DFT results

TPSS run on Sr₂TiHfO₆ in Amm2 (remark: doubtful: it includes the strain energy of another functional's geometry) finished: formation energy per atom = -3.31 eV atom⁻¹
GGA-PBEsol run on K₄AsF in R-3m finished: formation energy per atom = -0.97 eV atom⁻¹
GGA-PBEsol run on Ge₃Si in P3m1 finished: formation energy per atom = 0.02 eV atom⁻¹
GGA-PBEsol run on Ti₃CoSi₄ in Pm finished: formation energy per atom = -0.65 eV atom⁻¹